Simulation summary

According to r2SCAN, V_O near the a-La₂O₃/a-SiO₂ interface (a-SiO₂ side, 3.3 Å from interface 1, site with 2 Si nearest neighbors) (remark: one site in one model; not converged with the cell's size; the same calculation in HSE06 missed its lab check) has an effective U for charge state -1 of -0.72 eV.